First-principles data

Formula & Space group & Case & Theory & Remark & Result \\
\hline
LaPS4 & Pnna & - & r2SCAN+rVV10 & - & magnetization M 0.00 μ_B/atom \\
Y3InSb4O16 & P2 & - & a calculation of effective masses (r2SCAN on HSE06's structure, without spin-orbit coupling) & - & smallest principal effective mass of holes 3.59 mₑ; m_h* along the heaviest direction 7.50 mₑ; vertical energy spacing from the valence band edge to the next band below 0.14 eV; smallest vertical gap to the next band up among states near the conduction band edge 1.47 eV; smallest separation ΔE_min to the next band for near-edge hole states 0.01 eV; energy separation between the CBM and the opposite-spin conduction band edge 0.00 eV \\
KNb₃O₇ & Pmmm, orthorhombic & - & r²SCAN & - & ρ 5.31 g/cm3; cohesion energy 6.37 eV atom⁻¹; total DOS at the Fermi energy 0.195 per eV per atom \\
Ba₈Hf₇TiO₂₄ & P4mm, tetragonal & - & r²SCAN & - & electronic dielectric constant 4.44; frequency of the lowest-lying optic mode at the zone centre 72 cm⁻¹; frequency of the highest optical mode at the Γ point (LO–TO splitting included) 792 cm⁻¹; mean polar phonon frequency 146 cm⁻¹ \\
AgPbMgF₇ & Pnma, orthorhombic & - & r2SCAN, of the electrons alone, at long wavelengths & - & refraction index 1.681; optical birefringence 0.475 \\
CsSn2Br5 & I4/mcm & - & r2SCAN, averaged at 300 K & - & mean hole effective mass m_h* 3.465 mₑ \\
tetradymite-type Sb2Te2S & R-3m & - & r²SCAN & without LO-TO splitting & ω_max(Γ) 209 cm⁻¹ \\
CaNi2Zn3 & P6/mmm & - & r²SCAN & - & magnetization M 0.00 μ_B/atom \\
BaMgCdAs₂ & P3m1, trigonal & temperature: 300, bands: hse06, carriers: electrons, doping: 19 & perturbation theory (r2SCAN) & - & high-frequency dielectric constant used as input to AMSET 9.5 \\
BiGaCl₄ & Cm, monoclinic & - & optB86b-vdW & - & ΔH_f -1.06 eV atom⁻¹ \\
perovskite NdTiO₂N & - & - & r²SCAN & - & electronic dielectric constant 8.51; wavenumber of the softest optical phonon -273 cm⁻¹; frequency of the highest optical mode at the Γ point (LO–TO splitting included) 799 cm⁻¹; highest principal index of refraction 3.30; largest principal value of Z*(Ti) 9.81 e \\
Li₄Be₂GeSi & P6̄m2, hexagonal & - & linear response in r2SCAN & - & λ_ep (r2SCAN) 0.24 \\
Y₂MgSn & Fm3̄m, cubic & wavelength: 633, thickness: 10 & PBEsol, for the best-conducting or the mean polarisation & - & lowest plasmon resonance energy (max-conductivity or avg. polarization) 12.69 eV \\
LaMgPd2 & Fm-3m & - & r2SCAN+rVV10 & - & ρ 7.49 g/cm3; E_compound − E_competing phases 129 meV/atom; cohesion energy 4.36 eV atom⁻¹; total DOS at the Fermi energy 0.53 per eV per atom \\
NaCuO & Cmme, orthorhombic & - & r²SCAN & - & CBM effective mass 0.74 mₑ \\
HfCuSiP & P4/nmm, tetragonal & - & r²SCAN & - & ΔH_f -0.71 eV atom⁻¹ \\
KNa₂BiF₆ & R3, rhombohedral & - & at 0 K, r2SCAN & - & largest clamped electro-optic coefficient 2.01 pm/V; maximum clamped n³r/ε (ε along the applied field) 1.02 pm/V; clamped Pockels figure of merit n³r maximised over direction 6.7 pm/V \\
NaBaBi & P6₃/mmc, hexagonal & - & r2SCAN+rVV10 & - & ρ 5.68 g/cm3; cohesion energy 2.90 eV atom⁻¹ \\
Lu₇Pd₃ & P6₃mc, hexagonal & no spin & r²SCAN & - & ΔH_f -0.56 eV atom⁻¹ \\
TaMo₂S₆ & Cm, monoclinic & - & r²SCAN & - & ΔH_f -1.05 eV atom⁻¹ \\
CuCrSe₂ (copper chromium diselenide) & R3m, rhombohedral & - & r²SCAN & - & electron DOS mass 7.60 mₑ; lightest principal electron mass 1.66 mₑ; splitting between the lowest and next conduction bands at the conduction band minimum 0.57 eV; density of states effective mass of holes m_dh 1.23 mₑ; smallest principal effective mass of holes 0.75 mₑ; m_h* along the heaviest direction 0.95 mₑ \\
Te7O12F4 & C2/c & - & r2SCAN+rVV10 & - & frequency of the lowest-lying optic mode at the zone centre 9 cm⁻¹; frequency of the highest optical mode at the Γ point (LO–TO splitting included) 827 cm⁻¹; lowest principal value of static ε_r 13.72 \\
ordered Na₀.₂Li₀.₈ & I4/mmm, tetragonal & - & r²SCAN & - & volume per atom 24.3 Å³/atom \\
HoCuGeCl6 & R3 & - & r²SCAN & without LO-TO splitting & ω_max(Γ) 297 cm⁻¹ \\